compound & functional & shortest bond from adsorbate N to surface Ir [Å] & N-N bond length within the adsorbate [Å] & N-H bond length within the adsorbate [Å] \\
\hline
NHN on the (100) surface of iridium & rev-vdW-DF2 & 1.99 & 1.42 & 1.03 \\